formula & space group & case & functional & remark & surface energy σ [J m⁻²] \\
\hline
Al$_{2}$Ni & Immm, #71 & (001) facet, 16.0 Å film & LDA & - & 1.79 \\
K2ClBr & R-3m & (11-20) surface, 9.0 Å film & PBE & doubtful: it includes the strain energy of another functional's geometry & 0.24 \\
GeSc$_{2}$SeTe$_{3}$ & Imm2, #44 & (100) facet, 11.6 Å film & SevenNet-l3i5 (machine-learned potential) & - & 0.13 \\
InGaTe2 & R-3m & (11-20) surface, 6.3 Å film & PBEsol & - & 0.40 \\